Simulation summary

TeSeI2 [Cm, #8] was studied in r2SCAN+rVV10 shifted to the HSE06 gap, where its theoretical energy difference ΔE (absorption onset minus band gap) equals 0.38 eV, its E_onset (direct absorption, α = 10/μm) equals 1.83 eV, its α_direct at λ = 589 nm equals 33 per μm and its maximum theoretical PV efficiency for a 0.5-micrometer-thick absorber (direct absorption only) equals 18.3 %.
CuHg2AlTe4 [Pmn21, #31] was studied in r2SCAN+rVV10 shifted to the HSE06 gap, where its theoretical energy difference ΔE (absorption onset minus band gap) equals 0.09 eV, its E_onset (direct absorption, α = 10/μm) equals 2.16 eV, its α_direct at λ = 589 nm equals 7.8 per μm and its maximum theoretical PV efficiency for a 0.5-micrometer-thick absorber (direct absorption only) equals 29.0 %.